{"formula": "a free-standing (101) film of 4 cation layers cut from polar orthorhombic (Pca21) HfO2", "case": "polar axis c, with 3 H2O taken up on each face and 1 × (H⁺ taken off on the positive face and H⁺ added on the negative face) per 36 Å² cell", "xc": "r²SCAN+rVV10", "remark": "not checked against measurements", "in-plane surface stress τ in the direction of the 5.01 Å cell vector (positive in tension) [N/m]": -0.35, "surface stress perpendicular to the 5.01 Å cell edge (tensile positive) [N/m]": -0.02, "magnitude of the shear component of the surface stress along the 5.01 Å axis [N/m]": 0.67}